Relaxed structures from a DFT study of the etch step (*N)2(*NH)SiH + HF(g) + H2O(g) → (*N)2SiHF···*NH2 + H2O(g) (HF adding across the Si-N back bond (to *NH), with H2O as the proton's relay) on β-Si3N4(0001) with 6.0 NH2 and 6.0 NH per nm²

They can include metastable forms, forms that only their symmetry keeps from distorting, and reference structures, such as a clean host or a free molecule. Many lattices were held, and may come from another functional. Learned potentials proposed many of the starting structures, and made any amorphous part.

A slab (1 F, 47 H, 68 N, 1 O and 45 Si atoms), relaxed in r2SCAN+rVV10 with the first 60 atoms held:
162
Lattice="13.1581 0 0 -6.5791 11.3953 0 0 0 25" pbc="T T F"
H 10.907 0.976 6
H 6.859 1.361 6
H 1.971 1.461 6
H 4.328 4.775 6
H 0.28 5.159 6
H 8.55 5.26 6
H -2.251 8.573 6
H 6.859 8.958 6
H 1.971 9.058 6
H 4.546 1.866 6.36
H -0.657 2.727 6.36
H 9.269 3.005 6.359
H -2.033 5.664 6.36
H 5.922 6.525 6.36
H 2.689 6.803 6.359
H 4.546 9.463 6.36
H -0.657 10.323 6.36
H -3.89 10.602 6.359
N 8.772 0 7.197
Si 10.487 0.212 7.197
Si 7.731 1.379 7.197
Si 1.52 2.207 7.197
N -0.203 2.392 7.197
N 4.609 2.426 7.197
N 8.752 2.779 7.197
N 2.193 3.798 7.197
Si 3.908 4.011 7.197
Si 1.152 5.177 7.197
Si 8.099 6.006 7.197
N -1.97 6.225 7.197
N 6.376 6.191 7.197
N 2.173 6.577 7.197
N -4.386 7.597 7.197
Si -2.672 7.809 7.197
Si 7.731 8.975 7.197
Si 1.52 9.804 7.197
N -0.203 9.989 7.197
N 4.609 10.023 7.197
N -4.406 10.375 7.197
N 4.386 0 8.649
N 10.985 1.02 8.649
N 1.97 1.372 8.649
N 6.783 1.406 8.649
Si 5.059 1.591 8.649
Si -1.152 2.42 8.649
Si 9.251 3.586 8.649
N -2.193 3.799 8.649
N 4.406 4.818 8.649
N 0.203 5.205 8.649
N 8.549 5.171 8.649
Si -1.52 5.389 8.649
Si 5.427 6.218 8.649
Si 2.672 7.384 8.649
N 4.386 7.597 8.649
N -2.173 8.617 8.649
N 1.97 8.969 8.649
N 6.782 9.003 8.649
Si 5.059 9.188 8.649
Si -1.152 10.017 8.649
Si -3.908 11.183 8.649
N 8.775 0.001 10.135
Si 10.499 0.198 10.104
Si 7.744 1.39 10.086
Si 1.508 2.216 10.09
N -0.219 2.39 10.097
N 4.618 2.418 10.093
N 8.762 2.793 10.098
N 2.195 3.805 10.124
Si 3.915 4.003 10.103
Si 1.16 5.193 10.101
Si 8.085 6.007 10.1
N -1.96 6.211 10.095
N 6.359 6.184 10.096
N 2.182 6.594 10.097
N 8.77 7.593 10.119
Si -2.667 7.798 10.106
Si 7.737 8.982 10.102
Si 1.508 9.802 10.105
N -0.215 9.992 10.094
N 4.62 10.007 10.099
N -4.401 10.384 10.095
N 1.972 1.387 11.526
N 6.788 1.424 11.539
Si 5.059 1.578 11.544
Si -1.17 10.002 11.55
Si -3.914 11.201 11.548
N 10.991 0.998 11.564
Si -1.155 2.402 11.565
Si 9.254 3.613 11.556
N 4.422 4.786 11.567
N 0.221 5.211 11.555
N 8.534 5.177 11.555
Si -1.498 5.388 11.558
Si 5.422 6.2 11.564
Si 2.67 7.402 11.56
N -2.178 8.603 11.556
N 1.958 8.978 11.562
N 6.8 9.016 11.559
Si 5.082 9.179 11.562
N -2.197 11.394 11.616
N -2.186 3.795 11.656
N 4.391 7.591 11.651
Si 7.767 1.347 12.935
N 4.564 2.428 12.949
N 8.753 2.73 12.944
N 6.432 6.214 12.945
N -1.999 6.254 12.935
N 2.179 6.517 12.938
N 4.561 10.039 12.946
N -0.158 10.054 12.916
N -4.43 10.367 12.946
Si 10.487 0.215 13.028
Si 1.55 2.195 12.994
N -0.149 2.401 12.954
Si 3.901 4.011 13.03
Si 1.149 5.154 13.02
Si 8.134 6.031 13.016
Si -2.667 7.823 13.044
Si 7.732 8.981 13.028
Si 1.519 9.795 13.032
N -4.38 7.621 13.14
N 2.199 3.788 13.176
N 2.191 11.391 13.182
H 9.531 2.647 13.605
H -0.466 3.11 13.62
H -2.407 5.625 13.628
H 2.934 6.473 13.624
H 6.105 6.911 13.617
H 4.156 9.411 13.642
H 4.257 1.78 13.675
H -0.671 10.378 13.738
H -3.921 10.648 13.779
H 1.999 1.387 14.151
N 10.894 1.13 14.435
N 6.76 1.512 14.449
N 4.353 4.899 14.433
N 0.15 5.064 14.423
N 8.724 5.224 14.419
N 6.744 8.884 14.438
H 6.374 2.456 14.492
H 5.315 5.186 14.549
H 1.777 8.009 14.522
N -2.12 8.473 14.533
N 2.047 8.982 14.454
H 5.895 0.842 14.591
H 11.871 1.358 14.565
H 8.467 4.27 14.617
H -0.527 5.796 14.587
H -1.112 8.425 14.636
H 6.094 9.64 14.607
H -2.39 9.413 14.811
F -1.747 11.386 14.957
H 10.486 0.765 15.288
H 7.344 1.332 15.269
H 3.923 4.615 15.302
H 0.633 4.803 15.273
H 8.83 5.788 15.251
H 7.257 8.648 15.279
H 1.768 9.486 15.293
H -0.595 10.915 16.041
O 0.289 10.802 16.475
H 0.101 10.512 17.37

A slab (44 H, 68 N and 45 Si atoms), relaxed in r2SCAN+rVV10 with the first 60 atoms held:
157
Lattice="13.1581 0 0 -6.5791 11.3953 0 0 0 25" pbc="T T F"
H 10.907 0.976 6
H 6.859 1.361 6
H 1.971 1.461 6
H 4.328 4.775 6
H 0.28 5.159 6
H 8.55 5.26 6
H -2.251 8.573 6
H 6.859 8.958 6
H 1.971 9.058 6
H 4.546 1.866 6.36
H -0.657 2.727 6.36
H 9.269 3.005 6.359
H -2.033 5.664 6.36
H 5.922 6.525 6.36
H 2.689 6.803 6.359
H 4.546 9.463 6.36
H -0.657 10.323 6.36
H -3.89 10.602 6.359
N 8.772 0 7.197
Si 10.487 0.212 7.197
Si 7.731 1.379 7.197
Si 1.52 2.207 7.197
N -0.203 2.392 7.197
N 4.609 2.426 7.197
N 8.752 2.779 7.197
N 2.193 3.798 7.197
Si 3.908 4.011 7.197
Si 1.152 5.177 7.197
Si 8.099 6.006 7.197
N -1.97 6.225 7.197
N 6.376 6.191 7.197
N 2.173 6.577 7.197
N -4.386 7.597 7.197
Si -2.672 7.809 7.197
Si 7.731 8.975 7.197
Si 1.52 9.804 7.197
N -0.203 9.989 7.197
N 4.609 10.023 7.197
N -4.406 10.375 7.197
N 4.386 0 8.649
N 10.985 1.02 8.649
N 1.97 1.372 8.649
N 6.783 1.406 8.649
Si 5.059 1.591 8.649
Si -1.152 2.42 8.649
Si 9.251 3.586 8.649
N -2.193 3.799 8.649
N 4.406 4.818 8.649
N 0.203 5.205 8.649
N 8.549 5.171 8.649
Si -1.52 5.389 8.649
Si 5.427 6.218 8.649
Si 2.672 7.384 8.649
N 4.386 7.597 8.649
N -2.173 8.617 8.649
N 1.97 8.969 8.649
N 6.782 9.003 8.649
Si 5.059 9.188 8.649
Si -1.152 10.017 8.649
Si -3.908 11.183 8.649
N 8.773 0 10.132
Si 10.495 0.2 10.103
Si 7.74 1.391 10.101
Si 1.507 2.214 10.091
N -0.219 2.393 10.096
N 4.618 2.414 10.095
N 8.761 2.793 10.096
N 2.193 3.803 10.126
Si 3.913 4 10.102
Si 1.158 5.192 10.101
Si 8.085 6.005 10.102
N -1.962 6.21 10.095
N 6.36 6.186 10.095
N 2.181 6.592 10.094
N 8.772 7.595 10.129
Si -2.666 7.797 10.102
Si 7.738 8.985 10.102
Si 1.506 9.805 10.102
N -0.219 9.99 10.094
N 4.617 10.009 10.094
N -4.397 10.385 10.094
N 1.967 1.382 11.526
N 10.992 1.001 11.558
N 6.794 1.418 11.555
Si 5.073 1.582 11.551
Si -1.156 2.404 11.564
Si 9.25 3.603 11.558
N 4.411 4.797 11.559
N 0.216 5.217 11.555
N 8.535 5.176 11.557
Si -1.504 5.388 11.559
Si 5.417 6.204 11.558
Si 2.668 7.4 11.556
N 4.387 7.595 11.647
N -2.172 8.602 11.553
N 1.952 8.972 11.555
N 6.795 9.015 11.555
Si 5.077 9.183 11.555
Si -1.165 10.004 11.555
Si -3.916 11.198 11.553
N -2.194 11.394 11.649
N -2.187 3.796 11.657
N 4.557 2.451 12.934
N 8.754 2.725 12.938
N 6.423 6.219 12.939
N -2.015 6.261 12.937
N 2.173 6.521 12.937
N -0.158 10.013 12.936
N 4.558 10.046 12.935
N -4.432 10.353 12.942
Si 10.475 0.223 13.019
Si 7.725 1.362 13.015
Si 1.553 2.196 12.993
N -0.146 2.402 12.952
Si 3.893 4.026 13.023
Si 1.144 5.158 13.018
Si 8.12 6.016 13.018
Si -2.684 7.834 13.021
Si 7.72 8.975 13.023
Si 1.536 9.803 13.018
N 2.193 3.794 13.177
N -4.388 7.609 13.18
N 2.19 11.393 13.182
H 9.515 2.669 13.617
H -0.469 3.103 13.622
H -2.429 5.628 13.623
H 2.928 6.48 13.622
H 6.09 6.911 13.613
H 4.149 9.411 13.621
H -0.51 10.671 13.63
H 4.295 1.817 13.682
H -3.733 10.38 13.682
H 2.006 1.389 14.152
N 10.91 1.129 14.425
N 6.726 1.312 14.431
N 4.34 4.917 14.431
N 0.142 5.081 14.421
N 8.685 5.186 14.424
N -2.241 8.728 14.431
N 6.714 8.884 14.426
N 2.095 8.972 14.425
H 11.891 1.335 14.556
H 6.146 2.123 14.6
H 8.387 4.228 14.555
H 5.316 5.15 14.556
H -0.525 5.826 14.568
H 1.78 8.021 14.563
H -1.258 8.903 14.589
H 6.067 9.649 14.569
H 10.484 0.8 15.282
H 7.238 1.064 15.269
H 3.905 4.612 15.291
H 0.621 4.828 15.275
H 8.62 5.717 15.282
H -2.703 8.427 15.28
H 7.221 8.678 15.277
H 2.046 9.509 15.281

A slab (1 F, 47 H, 68 N, 1 O and 45 Si atoms), relaxed in r2SCAN+rVV10 with the first 60 atoms held:
162
Lattice="13.1581 0 0 -6.5791 11.3953 0 0 0 25" pbc="T T F"
H 10.907 0.976 6
H 6.859 1.361 6
H 1.971 1.461 6
H 4.328 4.775 6
H 0.28 5.159 6
H 8.55 5.26 6
H -2.251 8.573 6
H 6.859 8.958 6
H 1.971 9.058 6
H 4.546 1.866 6.36
H -0.657 2.727 6.36
H 9.269 3.005 6.359
H -2.033 5.664 6.36
H 5.922 6.525 6.36
H 2.689 6.803 6.359
H 4.546 9.463 6.36
H -0.657 10.323 6.36
H -3.89 10.602 6.359
N 8.772 0 7.197
Si 10.487 0.212 7.197
Si 7.731 1.379 7.197
Si 1.52 2.207 7.197
N -0.203 2.392 7.197
N 4.609 2.426 7.197
N 8.752 2.779 7.197
N 2.193 3.798 7.197
Si 3.908 4.011 7.197
Si 1.152 5.177 7.197
Si 8.099 6.006 7.197
N -1.97 6.225 7.197
N 6.376 6.191 7.197
N 2.173 6.577 7.197
N -4.386 7.597 7.197
Si -2.672 7.809 7.197
Si 7.731 8.975 7.197
Si 1.52 9.804 7.197
N -0.203 9.989 7.197
N 4.609 10.023 7.197
N -4.406 10.375 7.197
N 4.386 0 8.649
N 10.985 1.02 8.649
N 1.97 1.372 8.649
N 6.783 1.406 8.649
Si 5.059 1.591 8.649
Si -1.152 2.42 8.649
Si 9.251 3.586 8.649
N -2.193 3.799 8.649
N 4.406 4.818 8.649
N 0.203 5.205 8.649
N 8.549 5.171 8.649
Si -1.52 5.389 8.649
Si 5.427 6.218 8.649
Si 2.672 7.384 8.649
N 4.386 7.597 8.649
N -2.173 8.617 8.649
N 1.97 8.969 8.649
N 6.782 9.003 8.649
Si 5.059 9.188 8.649
Si -1.152 10.017 8.649
Si -3.908 11.183 8.649
N 8.776 0.002 10.125
Si 10.495 0.203 10.104
Si 7.742 1.391 10.102
Si 1.506 2.216 10.089
N -0.22 2.392 10.096
N 4.619 2.413 10.096
N 8.762 2.796 10.099
N 2.192 3.802 10.119
Si 3.913 4.001 10.108
Si 1.159 5.19 10.102
Si 8.084 6.001 10.105
N -1.96 6.208 10.098
N 6.36 6.188 10.098
N 2.178 6.592 10.095
N -4.386 7.594 10.135
Si -2.662 7.793 10.102
Si 7.743 8.983 10.087
Si 1.509 9.806 10.105
N -0.218 9.985 10.091
N 4.621 10.012 10.094
N -4.398 10.385 10.093
N 1.962 1.381 11.527
N 6.794 9.018 11.545
Si 5.064 9.174 11.546
Si -1.164 10.003 11.548
Si -3.907 11.211 11.543
N 11.005 0.99 11.565
N 6.802 1.411 11.555
Si 5.083 1.581 11.55
Si -1.151 2.4 11.568
Si 9.252 3.602 11.564
N 4.404 4.792 11.567
N 0.224 5.221 11.56
N 8.541 5.183 11.564
Si -1.496 5.382 11.562
Si 5.408 6.197 11.558
Si 2.662 7.408 11.551
N 4.382 7.593 11.626
N -2.175 8.598 11.558
N 1.951 8.98 11.56
N -2.192 11.392 11.636
N -2.184 3.793 11.659
N 4.568 2.438 12.93
N 8.756 2.719 12.942
N -2.014 6.249 12.942
N 6.425 6.25 12.925
N 2.179 6.529 12.936
Si 7.777 8.962 12.943
N -0.169 10.008 12.925
N 4.573 10.025 12.949
N -4.406 10.348 12.939
Si 10.478 0.214 13.027
Si 7.732 1.35 13.021
Si 1.566 2.209 12.996
N -0.138 2.411 12.952
Si 1.158 5.162 13.024
Si 8.105 6.008 13.028
Si -2.663 7.824 13.029
Si 1.521 9.799 13.042
Si 3.911 4.009 13.055
N 2.202 3.804 13.159
N -4.382 7.604 13.202
N 2.199 11.381 13.16
H 9.51 2.662 13.631
H -0.46 3.115 13.62
H -2.419 5.618 13.634
H 4.171 9.376 13.626
H -3.668 10.329 13.643
H -0.523 10.651 13.633
H 4.384 1.825 13.715
H 2.832 6.688 13.697
H 5.925 6.586 13.752
H 2.01 1.392 14.149
H 6.17 9.986 14.321
N 10.929 1.096 14.437
N 6.745 1.277 14.438
N 0.167 5.083 14.432
N 8.654 5.182 14.437
N -2.233 8.723 14.44
N 6.763 9.156 14.445
H 11.903 1.361 14.502
H 8.388 4.212 14.546
N 4.494 4.636 14.538
N 1.928 9.016 14.494
H 5.507 4.664 14.579
H -0.492 5.83 14.604
H -1.25 8.924 14.578
H 6.189 2.082 14.691
H 1.684 8.057 14.674
H 6.044 8.368 14.715
H 4.178 5.523 14.917
F 4.975 7.513 15.088
H 7.228 0.906 15.247
H 7.375 9.312 15.244
H 2.549 9.408 15.191
H 10.627 0.638 15.291
H 0.65 4.803 15.276
H 8.558 5.694 15.304
H -2.648 8.364 15.291
H 4.469 8.741 15.962
O 4.235 9.632 16.342
H 4.1 9.482 17.281

A slab (44 H, 68 N and 45 Si atoms), relaxed in r2SCAN+rVV10 with the first 60 atoms held:
157
Lattice="13.1581 0 0 -6.5791 11.3953 0 0 0 25" pbc="T T F"
H 10.907 0.976 6
H 6.859 1.361 6
H 1.971 1.461 6
H 4.328 4.775 6
H 0.28 5.159 6
H 8.55 5.26 6
H -2.251 8.573 6
H 6.859 8.958 6
H 1.971 9.058 6
H 4.546 1.866 6.36
H -0.657 2.727 6.36
H 9.269 3.005 6.359
H -2.033 5.664 6.36
H 5.922 6.525 6.36
H 2.689 6.803 6.359
H 4.546 9.463 6.36
H -0.657 10.323 6.36
H -3.89 10.602 6.359
N 8.772 0 7.197
Si 10.487 0.212 7.197
Si 7.731 1.379 7.197
Si 1.52 2.207 7.197
N -0.203 2.392 7.197
N 4.609 2.426 7.197
N 8.752 2.779 7.197
N 2.193 3.798 7.197
Si 3.908 4.011 7.197
Si 1.152 5.177 7.197
Si 8.099 6.006 7.197
N -1.97 6.225 7.197
N 6.376 6.191 7.197
N 2.173 6.577 7.197
N -4.386 7.597 7.197
Si -2.672 7.809 7.197
Si 7.731 8.975 7.197
Si 1.52 9.804 7.197
N -0.203 9.989 7.197
N 4.609 10.023 7.197
N -4.406 10.375 7.197
N 4.386 0 8.649
N 10.985 1.02 8.649
N 1.97 1.372 8.649
N 6.783 1.406 8.649
Si 5.059 1.591 8.649
Si -1.152 2.42 8.649
Si 9.251 3.586 8.649
N -2.193 3.799 8.649
N 4.406 4.818 8.649
N 0.203 5.205 8.649
N 8.549 5.171 8.649
Si -1.52 5.389 8.649
Si 5.427 6.218 8.649
Si 2.672 7.384 8.649
N 4.386 7.597 8.649
N -2.173 8.617 8.649
N 1.97 8.969 8.649
N 6.782 9.003 8.649
Si 5.059 9.188 8.649
Si -1.152 10.017 8.649
Si -3.908 11.183 8.649
N 8.773 0 10.132
Si 10.495 0.2 10.103
Si 7.74 1.39 10.101
Si 1.506 2.214 10.09
N -0.219 2.392 10.096
N 4.618 2.414 10.096
N 8.761 2.793 10.096
N 2.193 3.803 10.126
Si 3.913 4.001 10.102
Si 1.158 5.192 10.101
Si 8.085 6.005 10.102
N -1.962 6.21 10.095
N 6.359 6.187 10.095
N 2.181 6.592 10.095
N 8.771 7.595 10.13
Si -2.666 7.797 10.102
Si 7.738 8.985 10.102
Si 1.506 9.805 10.102
N -0.219 9.99 10.094
N 4.618 10.009 10.094
N -4.397 10.385 10.094
N 1.966 1.382 11.526
N 10.993 1.001 11.558
N 6.795 1.417 11.556
Si 5.075 1.582 11.551
Si -1.157 2.404 11.564
Si 9.25 3.603 11.558
N 4.41 4.797 11.56
N 0.216 5.217 11.555
N 8.535 5.176 11.557
Si -1.504 5.387 11.558
Si 5.417 6.204 11.558
Si 2.668 7.399 11.556
N 4.386 7.595 11.646
N -2.171 8.602 11.554
N 1.952 8.972 11.556
N 6.795 9.016 11.555
Si 5.076 9.182 11.556
Si -1.165 10.004 11.555
Si -3.915 11.199 11.553
N -2.194 11.394 11.649
N -2.187 3.796 11.656
N 4.56 2.452 12.934
N 8.754 2.725 12.938
N 6.422 6.219 12.94
N -2.018 6.257 12.935
N 2.173 6.521 12.937
N -0.158 10.013 12.936
N 4.558 10.045 12.937
N -4.428 10.35 12.941
Si 10.476 0.223 13.02
Si 7.726 1.363 13.016
Si 1.553 2.197 12.993
N -0.147 2.405 12.95
Si 3.893 4.026 13.024
Si 1.144 5.158 13.017
Si 8.119 6.016 13.017
Si -2.684 7.832 13.02
Si 7.721 8.975 13.023
Si 1.536 9.803 13.019
N 2.192 3.794 13.178
N -4.388 7.608 13.179
N 2.19 11.393 13.183
H 9.514 2.671 13.618
H -0.47 3.106 13.619
H -2.435 5.625 13.621
H 2.927 6.483 13.624
H 6.089 6.908 13.616
H 4.147 9.411 13.622
H -0.512 10.672 13.629
H 4.314 1.82 13.688
H -3.728 10.376 13.681
H 2.002 1.386 14.15
N 10.911 1.13 14.424
N 6.729 1.313 14.434
N 4.339 4.914 14.433
N 0.142 5.081 14.42
N 8.683 5.183 14.423
N -2.237 8.724 14.431
N 6.715 8.886 14.426
N 2.092 8.971 14.427
H 8.384 4.226 14.549
H 11.892 1.34 14.552
H 6.158 2.129 14.615
H 5.313 5.15 14.563
H -0.529 5.822 14.569
H 1.779 8.019 14.562
H -1.251 8.898 14.576
H 6.067 9.652 14.559
H 10.487 0.804 15.283
H 7.236 1.046 15.269
H 3.901 4.614 15.293
H 0.619 4.824 15.273
H 8.612 5.713 15.282
H -2.683 8.405 15.281
H 7.231 8.703 15.278
H 2.039 9.505 15.284

A slab (1 F, 47 H, 68 N, 1 O and 45 Si atoms), relaxed in r2SCAN+rVV10 with the first 60 atoms held:
162
Lattice="13.1581 0 0 -6.5791 11.3953 0 0 0 25" pbc="T T F"
H 10.907 0.976 6
H 6.859 1.361 6
H 1.971 1.461 6
H 4.328 4.775 6
H 0.28 5.159 6
H 8.55 5.26 6
H -2.251 8.573 6
H 6.859 8.958 6
H 1.971 9.058 6
H 4.546 1.866 6.36
H -0.657 2.727 6.36
H 9.269 3.005 6.359
H -2.033 5.664 6.36
H 5.922 6.525 6.36
H 2.689 6.803 6.359
H 4.546 9.463 6.36
H -0.657 10.323 6.36
H -3.89 10.602 6.359
N 8.772 0 7.197
Si 10.487 0.212 7.197
Si 7.731 1.379 7.197
Si 1.52 2.207 7.197
N -0.203 2.392 7.197
N 4.609 2.426 7.197
N 8.752 2.779 7.197
N 2.193 3.798 7.197
Si 3.908 4.011 7.197
Si 1.152 5.177 7.197
Si 8.099 6.006 7.197
N -1.97 6.225 7.197
N 6.376 6.191 7.197
N 2.173 6.577 7.197
N -4.386 7.597 7.197
Si -2.672 7.809 7.197
Si 7.731 8.975 7.197
Si 1.52 9.804 7.197
N -0.203 9.989 7.197
N 4.609 10.023 7.197
N -4.406 10.375 7.197
N 4.386 0 8.649
N 10.985 1.02 8.649
N 1.97 1.372 8.649
N 6.783 1.406 8.649
Si 5.059 1.591 8.649
Si -1.152 2.42 8.649
Si 9.251 3.586 8.649
N -2.193 3.799 8.649
N 4.406 4.818 8.649
N 0.203 5.205 8.649
N 8.549 5.171 8.649
Si -1.52 5.389 8.649
Si 5.427 6.218 8.649
Si 2.672 7.384 8.649
N 4.386 7.597 8.649
N -2.173 8.617 8.649
N 1.97 8.969 8.649
N 6.782 9.003 8.649
Si 5.059 9.188 8.649
Si -1.152 10.017 8.649
Si -3.908 11.183 8.649
N 8.775 0.001 10.139
Si 10.499 0.198 10.104
Si 7.743 1.39 10.087
Si 1.508 2.217 10.09
N -0.22 2.39 10.096
N 4.62 2.419 10.092
N 8.761 2.793 10.099
N 2.195 3.806 10.121
Si 3.915 4.004 10.104
Si 1.16 5.193 10.102
Si 8.085 6.007 10.1
N -1.961 6.21 10.096
N 6.359 6.187 10.095
N 2.181 6.596 10.098
N 8.771 7.593 10.119
Si -2.667 7.798 10.106
Si 7.738 8.982 10.102
Si 1.507 9.801 10.105
N -0.215 9.991 10.094
N 4.62 10.009 10.098
N -4.399 10.382 10.094
N 1.97 1.384 11.522
N 6.788 1.419 11.542
Si 5.057 1.576 11.542
Si -1.171 10 11.549
Si -3.913 11.2 11.546
N 10.988 1 11.565
Si -1.156 2.405 11.565
Si 9.252 3.613 11.556
N 4.42 4.791 11.566
N 0.221 5.212 11.556
N 8.533 5.177 11.556
Si -1.498 5.389 11.559
Si 5.422 6.202 11.562
Si 2.672 7.4 11.563
N -2.176 8.601 11.557
N 1.958 8.979 11.564
N 6.802 9.019 11.558
Si 5.084 9.181 11.56
N -2.196 11.391 11.612
N -2.188 3.796 11.657
N 4.391 7.594 11.65
Si 7.764 1.347 12.94
N 4.559 2.426 12.941
N 8.751 2.727 12.945
N 6.433 6.223 12.941
N -1.999 6.254 12.938
N 2.182 6.516 12.943
N -0.158 10.049 12.92
N 4.562 10.042 12.943
N -4.425 10.366 12.944
Si 10.489 0.218 13.028
Si 1.552 2.195 12.991
N -0.149 2.403 12.952
Si 3.903 4.013 13.033
Si 1.152 5.151 13.02
Si 8.133 6.033 13.016
Si -2.667 7.824 13.046
Si 7.735 8.982 13.027
Si 1.519 9.796 13.03
N -4.379 7.622 13.141
N 2.199 3.785 13.161
N 2.19 11.391 13.204
H 9.526 2.656 13.609
H -0.458 3.119 13.614
H -2.406 5.624 13.631
H 2.935 6.459 13.632
H 6.103 6.915 13.616
H 4.165 9.406 13.635
H 4.241 1.786 13.669
H -0.674 10.369 13.741
H -3.904 10.641 13.772
H 1.992 1.382 14.148
N 10.907 1.134 14.432
N 6.739 1.522 14.446
H 6.234 2.412 14.397
N 4.362 4.886 14.444
N 0.157 5.055 14.426
N 8.721 5.222 14.418
N 6.746 8.891 14.438
N 2.063 8.969 14.439
H 11.884 1.377 14.538
H 5.332 5.176 14.482
H 1.796 8 14.549
N -2.117 8.474 14.533
H 5.928 0.787 14.642
H 8.424 4.281 14.621
H -0.521 5.785 14.595
H -1.111 8.406 14.641
H 6.106 9.655 14.608
H -2.375 9.413 14.824
F 4.786 0.034 14.919
H 8.805 5.791 15.25
H 10.527 0.766 15.296
H 7.343 1.536 15.266
H 4.119 4.367 15.283
H 0.657 4.805 15.27
H 7.255 8.645 15.277
H 1.984 9.481 15.307
H 4.281 1.305 15.838
O 4.15 2.201 16.233
H 3.391 2.104 16.813

A slab (1 F, 47 H, 68 N, 1 O and 45 Si atoms), relaxed in r2SCAN+rVV10 with the first 60 atoms held:
162
Lattice="13.1581 0 0 -6.5791 11.3953 0 0 0 25" pbc="T T F"
H 10.907 0.976 6
H 6.859 1.361 6
H 1.971 1.461 6
H 4.328 4.775 6
H 0.28 5.159 6
H 8.55 5.26 6
H -2.251 8.573 6
H 6.859 8.958 6
H 1.971 9.058 6
H 4.546 1.866 6.36
H -0.657 2.727 6.36
H 9.269 3.005 6.359
H -2.033 5.664 6.36
H 5.922 6.525 6.36
H 2.689 6.803 6.359
H 4.546 9.463 6.36
H -0.657 10.323 6.36
H -3.89 10.602 6.359
N 8.772 0 7.197
Si 10.487 0.212 7.197
Si 7.731 1.379 7.197
Si 1.52 2.207 7.197
N -0.203 2.392 7.197
N 4.609 2.426 7.197
N 8.752 2.779 7.197
N 2.193 3.798 7.197
Si 3.908 4.011 7.197
Si 1.152 5.177 7.197
Si 8.099 6.006 7.197
N -1.97 6.225 7.197
N 6.376 6.191 7.197
N 2.173 6.577 7.197
N -4.386 7.597 7.197
Si -2.672 7.809 7.197
Si 7.731 8.975 7.197
Si 1.52 9.804 7.197
N -0.203 9.989 7.197
N 4.609 10.023 7.197
N -4.406 10.375 7.197
N 4.386 0 8.649
N 10.985 1.02 8.649
N 1.97 1.372 8.649
N 6.783 1.406 8.649
Si 5.059 1.591 8.649
Si -1.152 2.42 8.649
Si 9.251 3.586 8.649
N -2.193 3.799 8.649
N 4.406 4.818 8.649
N 0.203 5.205 8.649
N 8.549 5.171 8.649
Si -1.52 5.389 8.649
Si 5.427 6.218 8.649
Si 2.672 7.384 8.649
N 4.386 7.597 8.649
N -2.173 8.617 8.649
N 1.97 8.969 8.649
N 6.782 9.003 8.649
Si 5.059 9.188 8.649
Si -1.152 10.017 8.649
Si -3.908 11.183 8.649
N 8.773 0.001 10.127
Si 10.497 0.2 10.108
Si 7.741 1.389 10.097
Si 1.505 2.217 10.089
N -0.22 2.39 10.097
N 4.618 2.415 10.095
N 8.758 2.795 10.095
N 2.193 3.806 10.124
Si 3.914 4.001 10.103
Si 1.16 5.194 10.101
Si 8.084 6.005 10.103
N -1.958 6.214 10.094
N 6.359 6.184 10.097
N 2.182 6.595 10.097
N -4.386 7.594 10.126
Si -2.668 7.796 10.097
Si 7.736 8.981 10.102
Si 1.51 9.805 10.102
N -0.217 9.989 10.095
N 4.619 10.008 10.094
N -4.398 10.383 10.096
N 1.973 1.391 11.524
Si -1.166 10.009 11.548
Si -3.919 11.204 11.55
N 10.986 0.998 11.564
N 6.792 1.415 11.552
Si 5.07 1.583 11.551
Si -1.161 2.395 11.566
Si 9.255 3.611 11.55
N -2.184 3.796 11.649
N 4.415 4.789 11.565
N 0.219 5.221 11.556
N 8.541 5.184 11.558
Si -1.499 5.383 11.553
Si 5.417 6.201 11.561
Si 2.667 7.403 11.561
N -2.179 8.609 11.553
N 1.953 8.976 11.558
N 6.797 8.996 11.554
Si 5.077 9.182 11.556
N -2.196 11.394 11.641
N 4.387 7.592 11.651
N -0.148 2.403 12.947
N 4.544 2.433 12.942
N 8.747 2.745 12.927
N 6.425 6.209 12.943
N -2.021 6.253 12.929
N 2.168 6.526 12.943
N -0.157 10.001 12.93
N 4.571 10.055 12.929
N -4.458 10.365 12.934
Si 7.749 1.371 12.994
Si 1.548 2.202 12.991
Si 3.893 4.018 13.029
Si 1.144 5.16 13.021
Si 8.12 6.008 13.029
Si -2.695 7.821 12.998
Si 7.712 8.979 13.03
Si 1.544 9.807 13.025
Si 10.483 0.228 13.051
N 8.764 0.003 13.168
N 2.192 3.796 13.18
N -4.391 7.613 13.184
H -0.475 3.095 13.623
H -2.457 5.62 13.603
H 2.922 6.487 13.63
H 6.081 6.888 13.625
H 4.254 1.785 13.673
H 9.448 2.772 13.664
H 4.221 9.427 13.65
H -0.59 10.491 13.704
H -3.98 10.663 13.778
H 1.995 1.394 14.149
H 6.201 2.345 14.387
N 4.347 4.904 14.436
N 0.137 5.071 14.418
N 8.708 5.215 14.442
N 6.722 8.899 14.439
N 2.079 8.996 14.441
N 10.925 1.011 14.492
N 6.86 1.574 14.497
N -2.151 8.618 14.476
H 11.852 1.376 14.633
H 5.323 5.131 14.567
H -0.557 5.79 14.563
H 1.807 8.042 14.622
H -1.139 8.548 14.573
H 6.1 9.675 14.626
H 8.461 4.266 14.689
H 6.301 0.794 14.841
H -2.264 10.293 14.889
O -2.189 11.279 15.08
H 10.245 1.333 15.17
H 3.913 4.597 15.296
H 0.602 4.809 15.277
H 8.73 5.794 15.271
H -2.573 8.135 15.266
H 7.2 8.603 15.28
H 2.176 9.553 15.279
H 7.882 2.006 15.442
F 8.662 2.378 16.005
H -2.487 11.39 15.988
